DFT results

calcium carbodiimide (CaCN₂) [Pnma] / an estimate of Eu²⁺'s light (r2SCAN+U ΔSCF and a learned potential's force constants, scaled to measurement) / estimated energy of the Eu(II) 5d → 4f emission transition 2.40 eV
Sc₂CBr₂ [R-3m] / HSE06 / computed E_g (direct) 2.02 eV